{"compound": "tetragonal Fe5 Ti2 W8", "space_group": "P4_2/mnm, no. 136", "system": "double counting: fixed, bands: pbesol, kelvin: 600", "method": "PBEsol+DMFT at 600 K with a fixed double counting, paramagnetic", "PM-state E_gap (DMFT) [eV]": 0.0, "mass enhancement m*/m from DFT+DMFT": 1.65, "γ_DMFT per f.u. [mJ/(mol K²)]": 78.4, "largest long-lived local moment along one axis in paramagnetic DMFT [μB]": 0.82, "maximum DMFT instantaneous local moment √⟨m_z²⟩ [μB]": 1.93}
{"compound": "Ti2Mn3Al", "space_group": "P63/mmc", "system": "double counting: fixed, bands: pbesol, kelvin: 600", "method": "PBEsol+DMFT at 600 K with a fixed double counting, paramagnetic", "PM-state E_gap (DMFT) [eV]": 0.0, "mass enhancement m*/m from DFT+DMFT": 1.92, "γ_DMFT per f.u. [mJ/(mol K²)]": 25.0, "largest long-lived local moment along one axis in paramagnetic DMFT [μB]": 0.92, "maximum DMFT instantaneous local moment √⟨m_z²⟩ [μB]": 2.31}
{"compound": "tetragonal Co3 Cu5", "space_group": "P4/mmm, no. 123", "system": "double counting: fixed, bands: r2scan, kelvin: 600", "method": "r2SCAN+DMFT at 600 K with a fixed double counting, paramagnetic", "PM-state E_gap (DMFT) [eV]": 0.0, "largest long-lived local moment along one axis in paramagnetic DMFT [μB]": 0.59, "maximum DMFT instantaneous local moment √⟨m_z²⟩ [μB]": 1.54}
{"compound": "cubic Fe4 Nb1 Zr1", "space_group": "F-43m, no. 216", "system": "double counting: fixed, bands: pbesol, kelvin: 600", "method": "PBEsol+DMFT at 600 K with a fixed double counting, paramagnetic", "PM-state E_gap (DMFT) [eV]": 0.0, "mass enhancement m*/m from DFT+DMFT": 2.10, "γ_DMFT per f.u. [mJ/(mol K²)]": 59.8, "largest long-lived local moment along one axis in paramagnetic DMFT [μB]": 0.90, "maximum DMFT instantaneous local moment √⟨m_z²⟩ [μB]": 2.04}
{"compound": "tetragonal Lu1 Ru2 Si2", "space_group": "I4/mmm, no. 139", "system": "double counting: fixed, kelvin: 600", "method": "PBEsol+DMFT at 600 K with a fixed double counting, paramagnetic", "PM-state E_gap (DMFT) [eV]": 0.0, "mass enhancement m*/m from DFT+DMFT": 1.10, "γ_DMFT per f.u. [mJ/(mol K²)]": 5.6, "largest long-lived local moment along one axis in paramagnetic DMFT [μB]": 0.00, "maximum DMFT instantaneous local moment √⟨m_z²⟩ [μB]": 1.41}
{"compound": "MnFe7B4", "space_group": "Amm2", "system": "double counting: fixed, bands: r2scan, kelvin: 600", "method": "r2SCAN+DMFT at 600 K with a fixed double counting, paramagnetic", "PM-state E_gap (DMFT) [eV]": 0.0, "maximum DMFT instantaneous local moment √⟨m_z²⟩ [μB]": 2.26}
{"compound": "orthorhombic Ba3 Li1 Nb4 O15 Ru1", "space_group": "Pmc2_1, no. 26", "system": "double counting: following, bands: pbesol, kelvin: 600", "method": "PBEsol+DMFT at 600 K, paramagnetic", "PM-state E_gap (DMFT) [eV]": 0.0, "mass enhancement m*/m from DFT+DMFT": 1.68, "γ_DMFT per f.u. [mJ/(mol K²)]": 10.5, "largest long-lived local moment along one axis in paramagnetic DMFT [μB]": 0.45, "maximum DMFT instantaneous local moment √⟨m_z²⟩ [μB]": 1.42}
{"compound": "LuVGe", "space_group": "I4/mmm", "system": "double counting: fixed, bands: r2scan, kelvin: 600", "method": "r2SCAN+DMFT at 600 K with a fixed double counting, paramagnetic", "PM-state E_gap (DMFT) [eV]": 0.0, "mass enhancement m*/m from DFT+DMFT": 1.20, "γ_DMFT per f.u. [mJ/(mol K²)]": 9.5, "largest long-lived local moment along one axis in paramagnetic DMFT [μB]": 0.30, "maximum DMFT instantaneous local moment √⟨m_z²⟩ [μB]": 1.87}
{"compound": "MgV2Pd2", "space_group": "I4/mmm", "system": "double counting: fixed, bands: r2scan, kelvin: 600", "method": "r2SCAN+DMFT at 600 K with a fixed double counting, paramagnetic", "PM-state E_gap (DMFT) [eV]": 0.0, "mass enhancement m*/m from DFT+DMFT": 1.50, "γ_DMFT per f.u. [mJ/(mol K²)]": 26.0, "largest long-lived local moment along one axis in paramagnetic DMFT [μB]": 0.50, "maximum DMFT instantaneous local moment √⟨m_z²⟩ [μB]": 1.94}
{"compound": "rhombohedral Ga1 Mn3 Ru1 V3", "space_group": "R-3m, no. 166", "system": "double counting: fixed, bands: pbesol, kelvin: 600", "method": "PBEsol+DMFT at 600 K with a fixed double counting, paramagnetic", "PM-state E_gap (DMFT) [eV]": 0.0, "mass enhancement m*/m from DFT+DMFT": 1.85, "γ_DMFT per f.u. [mJ/(mol K²)]": 32.8, "largest long-lived local moment along one axis in paramagnetic DMFT [μB]": 0.75, "maximum DMFT instantaneous local moment √⟨m_z²⟩ [μB]": 2.18}
{"compound": "Co2Rh4Be2Al3", "space_group": "I4/mmm", "system": "double counting: fixed, bands: pbesol, kelvin: 600", "method": "PBEsol+DMFT at 600 K with a fixed double counting, paramagnetic", "PM-state E_gap (DMFT) [eV]": 0.0, "mass enhancement m*/m from DFT+DMFT": 2.24, "γ_DMFT per f.u. [mJ/(mol K²)]": 71.0, "largest long-lived local moment along one axis in paramagnetic DMFT [μB]": 0.82, "maximum DMFT instantaneous local moment √⟨m_z²⟩ [μB]": 1.58}
{"compound": "tetragonal Ca1 N1 Ni1", "space_group": "P4_2/mmc, no. 131", "system": "double counting: following, kelvin: 600", "method": "r2SCAN+DMFT at 600 K, paramagnetic", "PM-state E_gap (DMFT) [eV]": 0.0}
{"compound": "FeInTh2AsO5", "space_group": "P21/m", "system": "j: 0.7, double counting: following, bands: r2scan, kelvin: 600", "method": "r2SCAN+DMFT at 600 K with J = 0.7 eV, paramagnetic", "PM-state E_gap (DMFT) [eV]": 0.0, "largest long-lived local moment along one axis in paramagnetic DMFT [μB]": 1.55, "maximum DMFT instantaneous local moment √⟨m_z²⟩ [μB]": 2.28}
{"compound": "cubic Mo1 V2 W1", "space_group": "F-43m, no. 216", "method": "PBEsol+DMFT at 600 K with a fixed double counting, paramagnetic", "PM-state E_gap (DMFT) [eV]": 0.0, "mass enhancement m*/m from DFT+DMFT": 1.19, "γ_DMFT per f.u. [mJ/(mol K²)]": 10.6, "maximum DMFT instantaneous local moment √⟨m_z²⟩ [μB]": 1.86, "largest long-lived local moment along one axis in paramagnetic DMFT [μB]": 0.20}
{"compound": "tetragonal Li2 Pd5 Te1", "space_group": "I4/mmm, no. 139", "method": "r2SCAN+DMFT at 600 K with a fixed double counting, paramagnetic", "PM-state E_gap (DMFT) [eV]": 0.0}
{"compound": "rhombohedral Co7 Cr3 Ga6", "space_group": "R-3m, no. 166", "method": "PBEsol+DMFT at 600 K with a fixed double counting, paramagnetic", "PM-state E_gap (DMFT) [eV]": 0.0, "mass enhancement m*/m from DFT+DMFT": 1.80, "γ_DMFT per f.u. [mJ/(mol K²)]": 94.0, "DMFT local moment μ_loc (instantaneous) [μB]": 2.22, "DMFT local moment m_loc on long timescales [μB]": 0.80}
{"compound": "monoclinic Nb1 S6 V1", "space_group": "Pm, no. 6", "system": "double counting: fixed, bands: pbesol, kelvin: 600", "method": "PBEsol+DMFT at 600 K with a fixed double counting, paramagnetic", "PM-state E_gap (DMFT) [eV]": 0.0, "largest long-lived local moment along one axis in paramagnetic DMFT [μB]": 1.20, "maximum DMFT instantaneous local moment √⟨m_z²⟩ [μB]": 1.96}
{"compound": "tetragonal H1 Hf1 Mn1 Si1", "space_group": "P4/nmm, no. 129", "system": "double counting: fixed, bands: r2scan, kelvin: 600", "method": "r2SCAN+DMFT at 600 K with a fixed double counting, paramagnetic", "PM-state E_gap (DMFT) [eV]": 0.0, "largest long-lived local moment along one axis in paramagnetic DMFT [μB]": 1.77, "maximum DMFT instantaneous local moment √⟨m_z²⟩ [μB]": 2.46}
{"compound": "tetragonal Co1 Cu1 Ni1 Pd2", "space_group": "I4mm, no. 107", "system": "j: 0.4, double counting: fixed, bands: r2scan, kelvin: 600", "method": "r2SCAN+DMFT at 600 K with J = 0.4 eV and a fixed double counting, paramagnetic", "PM-state E_gap (DMFT) [eV]": 0.0, "largest long-lived local moment along one axis in paramagnetic DMFT [μB]": 0.78, "maximum DMFT instantaneous local moment √⟨m_z²⟩ [μB]": 1.51}
{"compound": "triclinic Mo3 Ni1 Te4", "space_group": "P-1, no. 2", "system": "double counting: fixed, bands: r2scan, kelvin: 600", "method": "r2SCAN+DMFT at 600 K with a fixed double counting, paramagnetic", "PM-state E_gap (DMFT) [eV]": 0.0, "mass enhancement m*/m from DFT+DMFT": 1.29, "γ_DMFT per f.u. [mJ/(mol K²)]": 8.1, "largest long-lived local moment along one axis in paramagnetic DMFT [μB]": 0.17, "maximum DMFT instantaneous local moment √⟨m_z²⟩ [μB]": 1.71}
{"compound": "tetragonal Co4 Ga1 Ni8 Zn3", "space_group": "P4/mmm, no. 123", "method": "PBEsol+DMFT at 600 K with a fixed double counting, paramagnetic", "PM-state E_gap (DMFT) [eV]": 0.0, "mass enhancement m*/m from DFT+DMFT": 2.70, "γ_DMFT per f.u. [mJ/(mol K²)]": 262.3, "maximum DMFT instantaneous local moment √⟨m_z²⟩ [μB]": 1.70, "largest long-lived local moment along one axis in paramagnetic DMFT [μB]": 1.30}
{"compound": "cubic Mg1 O6 Ti3", "space_group": "Ia-3, no. 206", "system": "double counting: following, bands: r2scan, kelvin: 600", "method": "r2SCAN+DMFT at 600 K, paramagnetic", "PM-state E_gap (DMFT) [eV]": 0.0, "largest long-lived local moment along one axis in paramagnetic DMFT [μB]": 0.52}
{"compound": "hexagonal Bi1 Cr1 Nd3 Tb3 Te1", "space_group": "P-6, no. 174", "system": "double counting: fixed, bands: r2scan, kelvin: 600", "method": "r2SCAN+DMFT at 600 K with a fixed double counting, paramagnetic", "remark": "4f levels left out; 4f moments left out", "PM-state E_gap (DMFT) [eV]": 0.0, "DMFT local moment m_loc on long timescales [μB]": 2.13, "DMFT local moment μ_loc (instantaneous) [μB]": 3.02}
{"compound": "hexagonal In1 Nb1 S2", "space_group": "P-6m2, no. 187", "method": "PBEsol+DMFT at 600 K with a fixed double counting, paramagnetic", "PM-state E_gap (DMFT) [eV]": 0.0, "mass enhancement m*/m from DFT+DMFT": 1.00, "γ_DMFT per f.u. [mJ/(mol K²)]": 4.2, "maximum DMFT instantaneous local moment √⟨m_z²⟩ [μB]": 1.67, "largest long-lived local moment along one axis in paramagnetic DMFT [μB]": 0.00}